Simulation summary

compound	space group	case	method	remark	result
Cu2ZnSnS4	I-4	Si substituting for Sn, 20% Si	hybrid DFT (HSE06)	-	calculated largest gap near EF 1.623 eV; calculated energy gap between occupied and unoccupied states 1.623 eV
K2H2AlOF5	#63	Hg_{Al} center, 1 in 4	hybrid DFT (HSE06)	-	calculated largest gap near EF 4.312 eV; calculated energy gap between occupied and unoccupied states 2.271 eV; net spin magnetization integrated over the cell 1 Bohr magnetons; max. atomic spin moment ms 0.381 Bohr magnetons
Sr2GeO4	#14	Ru_{Ge} center, 1 in 4	AM05	-	calculated largest gap near EF 2.060 eV; calculated energy gap between occupied and unoccupied states 0.722 eV
barium strontium hafnium oxide (BaSr2Hf3O9)	#123	Ta_{Hf} center (site 1 of 2), 1 in 6	hybrid DFT (HSE06)	-	calculated largest gap near EF 4.352 eV; calculated energy gap between occupied and unoccupied states 0.000 eV
cesium rubidium bromide (Cs3RbBr4)	#65	Cl_{Br} center (next to 5 Cs and 1 Rb), 1 in 16	hybrid DFT (HSE06)	-	calculated largest gap near EF 5.398 eV; calculated energy gap between occupied and unoccupied states 5.398 eV
tialite (Al2TiO5)	-	Li_{Al} center, 1 in 12	DFT (PBEsol)	doubtful: the moment doesn't fit the electron count, so bands are partly filled on this k-mesh	calculated largest gap near EF 2.571 eV; calculated energy gap between occupied and unoccupied states 0.000 eV
InGaAlSb3	Cm	neutral Ga-on-In antisite, 36-atom cell	GW (G₀W₀@r²SCAN)	-	calculated largest gap near EF 0.950 eV; calculated energy gap between occupied and unoccupied states 0.950 eV
Ba2LaCu5S6	C2/m	-	DD-r²SCANH+SOC	-	calculated largest gap near EF 1.824 eV; calculated energy gap between occupied and unoccupied states 1.824 eV